Calculated properties

We ran HSE06 at r2SCAN's lattice on the Va<sub>Ga</sub>-S<sub>N</sub> associate in wurtzite gallium nitride (charge -2, Cs symmetry) and found that its average S–Ga bond length over 3 bonds to the defect S is 2.249 angstrom.